trigonal niobium subnitride (P-31m, no. 162), vacancy-mediated migration of osmium, Nb-site species + V_Nb pair, chemical-potential range cut off by elemental precipitation or spontaneous vacancies, stability against other compounds not imposed; PBEsol on r2SCAN geometries (remark: the same calculation in r2SCAN missed its lab check; diffusion in real samples may be far faster); Q with thermal equilibrium vacancies (Nb-rich limit) 5.92 eV; Q with thermal equilibrium vacancies (N-rich limit) 4.31 eV
hydroxylated m-HfO2(-111) (2.3 terminal OH nm⁻², 2.3 bridging OH nm⁻²), reaction O-Ti(OiPr)3* + H2O → O-Ti(OH)(OiPr)2* + iPrOH (co-reactant's ligand exchange; following O-H* + Ti(OiPr)4 → O-Ti(OiPr)3* + iPrOH; the grafted Ti is bonded to two O of the surface), 1.31 nm² slab cell; r2SCAN+rVV10 (remark: this method missed its lab check on barriers; the barrier may be largely the molecule's release from another site); energy barrier measured from the adsorbed state 1.55 eV; TS energy vs. separated reactants 0.24 eV; reverse barrier from the adsorbed products 0.09 eV
Mg-Zr co-doped wurtzite AlN with 8.33% Mg and 8.33% Zr on the cation sites, Al40Mg4Zr4N48 SQS (one configuration), (0001) film strained biaxially by +1%, homogeneous +P to -P or reverse switching through the layered hexagonal structure; LDA (remark: the same calculation in r2SCAN+rVV10 missed its lab check; real films switch at far lower fields); Ec,int from the path's maximum slope, forward direction 22.6 MV/cm; intrinsic coercive field for backward switching, from the steepest slope of the energy path 22.2 MV/cm
rutile tin(IV) oxide (P4_2/mnm, no. 136), S_{O} defect, total magnetic moment 1 μB for q = +1 and 0 μB for q = 0; HISS (remark: one charge is never the lowest (negative U); this method missed its lab check); donor level (+1/0) above Ev 1.68 eV; donor level (+1/0) below Ec 2.37 eV
amorphous InGaZnO4 with an amorphous SiO2 overlayer (model #2), added Sn atom (bonded to 5 O at 1.98 to 2.28 Å and 1 F at 2.10 Å; 4.1 Å into the amorphous InGaZnO4 from the interface) at Sn on Ga's site with added F (charge 0; 5.0 Å into the amorphous InGaZnO4 from the interface) in a stack; HSE06 (remark: one small model of the interface); ground-state Sn partial charge from intrinsic atomic orbitals 1.79 e
anatase TiO2:Sb (I41/amd) with Sb_Ti on 6.25% of Ti sites, 1.8×10²¹ cm⁻³, neutral dopants in a periodic supercell, undoped r2SCAN lattice parameters, without SOC; HSE06 on r2SCAN geometries (remark: this method missed its lab check); computed change in Eg with doping (host-like valence edge to host-like conduction edge) 0.097 eV
diffusion of the pair of substitutional S and a vacancy on Rh sites along the Σ3 (111)[1-10] symmetric tilt grain boundary in CsCl-type RhAl; PBEsol (remark: not checked against measurements); defect segregation energy with respect to bulk RhAl (negative = bound) -1.79 eV
the reaction SiHCl3* → SiHCl2* + Cl* on Co/Si-terminated CoSi(100) precovered with 3.4 CH2CHCH2 per nm², 1.17 nm² cell; r2SCAN+rVV10//rev-vdW-DF2 (remark: the same calculation in rev-vdW-DF2 missed its lab check on clean surfaces' barriers; the barrier may be too high, as the path starts above the reactants' lowest state; the layer rearranges into a higher form than its reference, and a lower one may exist; the barrier may be too low, as DFT didn't follow the whole path; the slab's lower magnetic state isn't used); saddle-point energy with respect to the gaseous reactant -0.36 eV; ETS(covered) − ETS(clean), both relative to the gas phase 0.91 eV
AlHCl2* → AlCl2* + H* on the Al-terminated NiAl(100) surface; r2SCAN+rVV10//rev-vdW-DF2 (remark: this method puts whole depositions too far uphill); ΔE of reaction with adsorbates at infinite separation 0.03 eV
reaction in which HF, acting with HCl, splits the Si–O bond of Si(CH3)(OH)2–OSi(OH)3 (a cluster model of a low-dielectric-constant organosilicate) in water, 3 additional explicit water molecules, 1 M preassociated etchant, associative pathway; r2SCAN-D4/SMD//B3LYP-D4 (remark: this method missed its lab check); ΔG‡ at 25 °C (maximum rise in G from the reactants or any prior minimum) 41.0 kJ mol⁻¹; common logarithm of the transition-state theory (TST) rate per bond per second with 1 molar pre-associated etchant at 25 °C 5.6
VN (P-6m2), Mo on V's site; optB86b-vdW on r2SCAN geometries (remark: not checked against measurements); solution energy of Mo relative to bulk Mo and bulk V 1.19 eV
single Cl adatom on bare CoSi2(111), ending in a Si-Co-Si trilayer; rev-vdW-DF2 (remark: the same calculation in r2SCAN+rVV10 missed its lab check on barriers); Ea for hopping along the fast-diffusion direction 0.171 eV
splitting of surface-bound CH3CH2OH into surface-bound CH3CHOH and H on the molybdenum (110) surface already carrying 2.3 ethylcyclopentadienyl ligands per square nanometer, simulation cell of 1.75 nm² in the surface plane; RPBE//rev-vdW-DF2 (remark: the reactant is unbound in this method, so this means little); Ea from the adsorbed reactant 1.57 eV
reaction Hf(NH2)CpCl2* → HfCpCl2* + NH2* on Hf/N-terminated HfN(100); harmonic transition-state theory on optB88-vdW//rev-vdW-DF2 (remark: the same calculation in rev-vdW-DF2 missed its lab check on barriers); base-10 logarithm of the forward reaction rate constant in s⁻¹ at 200 °C 4.1; base-10 logarithm of the forward reaction rate constant in s⁻¹ at 300 °C 5.7; base-10 logarithm of the forward reaction rate constant in s⁻¹ at 400 °C 6.8; log10 of the site-normalized backward rate constant in s⁻¹ at unit coverages, 300 °C 10.5
Sc,F-codoped polar orthorhombic Hf0.5Zr0.5O2 (Pca2₁) with Sc on 3.12% of cation sites and F on 1.56% of anion sites, zero pressure, single Zr16Hf15ScO63F SQS realization, lowest switching path found with all atoms free to move independently, 32 f.u.; LDA (remark: not checked against measurements); activation barrier for ferroelectric switching 54.4 meV per formula unit
a-Si3N4 terminated by F (4.3 nm⁻²) and NH (4.3 nm⁻²), intact adsorbed NH3, at a coverage of 0.86/nm²; r2SCAN on r2SCAN+rVV10 geometries (remark: one small patch, and a learned potential made the glass; the surface is metastable, as it has a lower form); vacuum level with the adsorbate relative to that of the adsorbate-free surface -0.70 eV